Computed values

With LDA, we obtain for neutral Ga on the Al site (next to 4 N) in triclinic Al2Ga6N5As3 in P1 (32-atom cell, from the pure elements) (remark: doubtful: it includes the strain energy of another functional's geometry) a ΔE_f of 1.46 eV.